Simulation summary

Hg4Se3S (P-43m, #215); PET-OMat-S (machine-learned potential); volume 29.8 Å³/atom